Calculated properties

According to DFT-PBE, NbMoNi6 (space group Pmm2) (1 + 1 superlattice) has a density of electronic states g(E) within roughly 0.4 eV on either side of the Fermi level of 0.767 states/eV per atom.
According to DFT-PBE, AlGaNP (space group Pm) (1 + 1 superlattice) has a calculated density of 3.749 g cm⁻³, a ⟨d_NN⟩ of 2.061 Å, a lattice constant a of 5.860 Å, a b of 3.517 Å, a length of lattice vector c of 6.091 Å and a β (conventional cell) of 90.16 deg.
According to PBE+D3(BJ), a free-standing 2D crystal of VSSe (bilayer, 180° twist, Se on top of Se) has a lattice constant a of 3.222 Å, a ⟨d_NN⟩ of 2.386 Å, a thickness t measured between outermost atomic centres of 8.974 Å and a center-to-center interlayer distance of 5.910 Å.
According to DFT-PBEsol, AlZnFe2Co4 (space group P4/mmm) (1 + 1 superlattice) has a volume of 11.1 Å3/atom.
At the DFT-HSE06 level, a free-standing 2D crystal of GeBi₂Te₄ (bilayer, 180° twist, Te on top of Te) (remark: doubtful: the step to a band edge, which was taken from another method's bands, may not hold here) shows an E_vac − E_F of 4.14 eV.
At the DFT-PBEsol level, FeRuSiP (space group Pm, No. 6) (1:1 superlattice) shows a calculated density of 7.366 g cm⁻³, a ⟨d_NN⟩ of 2.286 Å, a lattice constant a of 5.438 Å, a b of 2.945 Å, a length of lattice vector c of 6.082 Å and a β (conventional cell) of 90.55 deg.
According to r2SCAN+D3(BJ), a free-standing 2D crystal of GaS (parallel bilayer, S-on-S stacking) has a CBM depth below vacuum of 3.82 eV.
At the DFT (LDA) level, a free-standing 2D crystal of YCl shows an E_vac − E_F of 5.03 eV.
According to rev-vdW-DF2, a free-standing 2D crystal of MoTe₂ (180°-twisted bilayer, Te-on-Mo stacking) has an E_vac − E_VBM of 5.03 eV.
At the HSE06@PBE level, BInP₂ (space group P4̄m2, No. 115) shows a calculated band-gap energy of 0.80 eV.
According to DFT-PBEsol, ordered Zr₂CSe₀.₅S₀.₅ (space group P6̄m2, No. 187) (1:1 superlattice) has a ΔH_f of -1.43 eV/atom.
At the DFT-PBEsol level, ZrSnGeSiO8 (space group Pm) (1 + 1 superlattice) shows a calculated density of 5.769 g cm⁻³, a ⟨d_NN⟩ of 1.905 Å, a lattice constant a of 4.534 Å, a b of 3.022 Å, a length of lattice vector c of 9.215 Å and a β (conventional cell) of 90.53 deg.